Simulation summary

r2SCAN+D3(BJ)-ATM gives wolframite-type gallium orthoniobate a computed smallest direct gap of 3.734 eV.
r²SCAN predicts that the (010) surface of Tl4InI5 (Immm) (3.4 Å film) has a computed smallest direct gap of 2.838 eV.
HSE gives the (11-20) surface of KBiTe2 (R-3m) (9.0 Å film) a computed smallest direct gap of 2.040 eV.
HISS gives an isolated sheet of orthorhombic AuInTe2 (No. 49) (layer count 4) a computed smallest direct gap of 2.184 eV.
HSE gives rhombohedral ordered SnS0.2Te0.8(11-20) surface (No. 166) (slab thickness = 4.4 Å) a computed smallest direct gap of 1.389 eV.
MS2 gives rhombohedral PbSnPo2(11-20) surface (No. 166) (slab thickness = 9.2 Å) a computed smallest direct gap of 0.449 eV.
rVV10 predicts that an isolated sheet of monoclinic silver tetrachloroaurate (No. 15) (layer count 2) has a computed smallest direct gap of 0.627 eV.
HSE predicts that tetragonal GaAl2AsSb2(100) surface (No. 119) (slab thickness = 4.2 Å) has a computed smallest direct gap of 1.901 eV.